r2SCAN+rVV10 gives α-SnO (space group P4/nmm, No. 129) (biaxial ε<sub>∥</sub> = +2%, (001) plane) an energy relative to the unstrained cell of 7.810 meV/atom and a mean in-plane stress, positive in tension of 3.588 GPa.
MACE-MPA-0 (machine-learned potential) predicts that Mg2ZnO3 (space group P-3m1) (+1.6% uniaxial strain along [1-100], other dimensions held) has an energy relative to the unstrained cell of 2.243 meV/atom and a uniaxial stress, positive in tension of 4.506 GPa.
SevenNet-l3i5 (machine-learned potential) predicts that Al2NP (space group P3m1) (+1.5% biaxial strain in the (0001) plane) has an energy relative to the unstrained cell of 3.930 meV/atom and a mean in-plane stress, positive in tension of 2.764 GPa.
MACE-MPA-0 (machine-learned potential) predicts that GeSb2Te4 (space group R-3m) (-1% biaxial strain in the (0001) plane) has an energy relative to the unstrained cell of 0.795 meV/atom and a mean in-plane stress, positive in tension of -0.419 GPa.
SevenNet-l3i5 (machine-learned potential) gives orthorhombic CGeSi<sub>4</sub> (space group Imm2, No. 44) (uniaxially strained by -1.5% along [100]) (remark: doubtful: it relaxed to a cell whose proportions differ from the given one's by over 8%) an energy relative to the unstrained cell of 1.406 meV/atom and a uniaxial stress, positive in tension of -1.727 GPa.
CHGNet 0.3.0 (machine-learned potential) gives a sheet of TaSnSe4 (+3% uniaxial strain along a shortest lattice vector) an energy relative to the unstrained cell of 2.007 meV/atom and a uniaxial stress, positive in tension of 0.491 N/m.
PET-OMAD-S (machine-learned potential) predicts that tetragonal Ti<sub>4</sub>Nb<sub>3</sub>Al<sub>9</sub> (space group P4/mmm, No. 123) (biaxial ε<sub>∥</sub> = -1%, (001) plane) has an energy relative to the unstrained cell of 1.784 meV/atom and a mean in-plane stress, positive in tension of -1.541 GPa.
GFN1-xTB (tight binding) gives orthorhombic Mo<sub>3</sub>WS<sub>8</sub> (space group Imm2, No. 44) (biaxial ε<sub>∥</sub> = +2%, (010) plane) (remark: doubtful: it relaxed to a cell whose proportions differ from the given one's by over 8%) an energy relative to the unstrained cell of 8.517 meV/atom and a mean in-plane stress, positive in tension of 3.749 GPa.
PBEsol predicts that rhombohedral Ge<sub>7</sub>SeTe<sub>6</sub> (space group R3, No. 146) (-3.6% biaxial strain parallel to (0001), zero out-of-plane strain) has an energy relative to the unstrained cell of 27.32 meV/atom and a mean in-plane stress, positive in tension of -4.887 GPa.
PET-OMat-S+D3(BJ) (machine-learned potential) gives monoclinic Ge<sub>2</sub>SnSiO<sub>8</sub> (space group Pm, No. 6) (biaxial ε<sub>∥</sub> = +0.5%, (001) plane) an energy relative to the unstrained cell of 0.565 meV/atom and a mean in-plane stress, positive in tension of 1.887 GPa.
SevenNet-0 (machine-learned potential) predicts that a two-dimensional crystal of In<sub>6</sub>TeS<sub>5</sub> (uniaxial strain of -0.75% parallel to the shortest primitive vector) has an energy relative to the unstrained cell of 0.218 meV/atom and a uniaxial stress, positive in tension of -0.275 N/m.
PET-OMAD-S (machine-learned potential) gives SrHfO3 (space group P4/mbm) (-4.5% biaxial strain in the (110) plane, other dimensions held) an energy relative to the unstrained cell of 82.95 meV/atom and a mean in-plane stress, positive in tension of -24.65 GPa.
PET-OMAD-S (machine-learned potential) predicts that trigonal GaVC2 (space group P3m1) (+2% equibiaxial strain in (0001), other strain components zero) has an energy relative to the unstrained cell of 11.55 meV/atom and a mean in-plane stress, positive in tension of 7.382 GPa.
PBE gives orthorhombic Na<sub>2</sub>TaNbO<sub>6</sub> (space group Amm2, No. 38) (uniaxially strained by +2.4% along [010]) an energy relative to the unstrained cell of 4.219 meV/atom and a uniaxial stress, positive in tension of 4.462 GPa.
SevenNet-l3i5+D3(BJ) (machine-learned potential) predicts that K2MnF4 (space group I4/mmm) (+0.75% uniaxial strain along [110]) has an energy relative to the unstrained cell of 0.132 meV/atom and a uniaxial stress, positive in tension of 0.331 GPa.
PET-MAD-S 1.6 (machine-learned potential) predicts that LiLa4CuO8 (space group Cmmm) (+1.6% uniaxial strain along [100]) has an energy relative to the unstrained cell of 1.688 meV/atom and a uniaxial stress, positive in tension of 2.609 GPa.